Calculated properties

Compound  Symmetry  Functional  Result
La8Ni2C  C2/m  DFT-r2SCAN  mean Bader basin volume (La) 32.5 Å³; mean Bader basin volume (Ni) 27.3 Å³; mean Bader basin volume (C) 18.5 Å³
tetragonal ZrRu2P2  I4/mmm  DFT-r2SCAN  mean Bader basin volume (Zr) 13.8 Å³; mean Bader basin volume (Ru) 15.4 Å³; mean Bader basin volume (P) 14.2 Å³
triclinic KTiI3  P1  r2SCAN+U+rVV10  mean Bader basin volume (K) 23.6 Å³; mean Bader basin volume (Ti) 13.7 Å³; mean Bader basin volume (I) 50.8 Å³
trigonal YAgTe2  P3m1  r2SCAN+rVV10  mean Bader basin volume (Ag) 24.4 Å³; mean Bader basin volume (Y) 16.6 Å³; mean Bader basin volume (Te) 42.2 Å³